Computed values

We ran PBEsol on HSE06 geometries on Mg on B's site next to Si on B's site in BN [F-43m] (charge +1, spin 1/2, about Cs symmetry, nucleus: B with 4 N at 1.53 to 1.56 Å, 1.53 Å from the atom with the most spin, mean of 2 alike) and found that its isotropic hyperfine parameter a for ¹¹B is -8.72 MHz, its A_dip(¹¹B) (A∥ = A_iso + 2A_dip) is 0.92 MHz, its boron-11 quadrupole coupling constant (QCC) is 0.26 MHz and its ∫(ρ↑ − ρ↓) dV over the atom's Voronoi cell is 0.002 electrons.
We ran DD-PBE0 on HSE06 geometries on the boron–fluorine complex (B_Si–F_O) in hafnon (hafnium silicate) (charge -1, spin 1/2, about Cs symmetry, nucleus: B with 3 O at 1.44 to 1.46 Å, part of the defect and with the most spin) (remark: this charge is never the stable one) and found that its isotropic hyperfine parameter a for ¹¹B is 181 MHz, its A_dip(¹¹B) (A∥ = A_iso + 2A_dip) is 27.5 MHz and its ∫(ρ↑ − ρ↓) dV over the atom's Voronoi cell is 0.412 electrons.
We ran r2SCAN on HSE06 geometries on B on C's site next to Si on C's site in 4H-SiC [P63mc] (4H polytype, charge 0, spin 1/2, on the quasi-cubic site of C and the quasi-cubic site of C, about C1 symmetry, nucleus: B with 4 Si at 1.92 to 1.98 Å, part of the defect and with the most spin) (remark: in a test radical the isotropic part was over 25% off the all-electron value) and found that its isotropic hyperfine parameter a for ¹¹B is 35.1 MHz and its A_dip(¹¹B) (A∥ = A_iso + 2A_dip) is 16.3 MHz.
We ran HSE06 hybrid DFT on B on Al's site next to Hf on Al's site in wurtzite AlN [P63mc] (charge 0, spin 1/2, about C1 symmetry, nucleus: B with 4 N at 1.58 to 1.71 Å, part of the defect, 3.16 Å from the atom with the most spin) (remark: in a test radical the isotropic part was over 25% off the all-electron value) and found that its isotropic hyperfine parameter a for ¹¹B is 54.5 MHz and its A_dip(¹¹B) (A∥ = A_iso + 2A_dip) is 2.86 MHz.
We ran r2SCAN on HSE06 geometries on the boron–vacancy complex (B_Mg–V_O) in magnesium oxide (MgO) (charge +2, spin 1/2, about Cs symmetry, nucleus: B with 3 O at 1.40 Å and 3 Mg at 2.44 to 2.45 Å, part of the defect, 4.87 Å from the atom with the most spin) (remark: in a test radical the isotropic part was over 25% off the all-electron value) and found that its isotropic hyperfine parameter a for ¹¹B is -1.09 MHz and its A_dip(¹¹B) (A∥ = A_iso + 2A_dip) is 0.67 MHz.
When the boron–magnesium complex (B_C–Mg_C) in diamond (carbon) (charge +1, spin 1, about C3v symmetry, nucleus: B with 3 C at 1.53 Å and 1 Mg at 1.87 Å, part of the defect, 3.26 Å from the atom with the most spin) is calculated with DD-PBE0 on HSE06 geometries, the isotropic hyperfine parameter a for ¹¹B is -5.54 MHz, the A_dip(¹¹B) (A∥ = A_iso + 2A_dip) is 0.16 MHz, the boron-11 quadrupole coupling constant (QCC) is 4.78 MHz and the ∫(ρ↑ − ρ↓) dV over the atom's Voronoi cell is -0.002 electrons.